{"compound": "[Ga(C₂H₃O₂)₃(H₂O)₃] in water", "system": "octahedral, singlet, ligand bound by 3 carboxyl O; ligand, in any protonation state: acetate", "method": "ωB97M-V/SMD//B3LYP-D4 with no outer waters", "IAO-derived charge on the gallium atom [e]": 1.29, "mean intrinsic atomic orbital charge per acetate ligand [e]": -0.55, "mean q_IAO per H₂O ligand [e]": 0.12, "IAO charge on the most positive H [e]": 0.432}
{"compound": "aqueous [Ga(C9H6NO)(H2O)4]²⁺", "system": "octahedral, singlet, ligand bound by 1 phenolic O and 1 ring N; ligand, in any protonation state: 8-hydroxyquinolinate", "method": "ωB97M-V/SMD//B3LYP-D4 with no outer waters", "IAO-derived charge on the gallium atom [e]": 1.34, "intrinsic atomic orbital charge on the 8-hydroxyquinolinate ligand [e]": -0.30, "mean q_IAO per H₂O ligand [e]": 0.24, "IAO charge on the most positive H [e]": 0.454}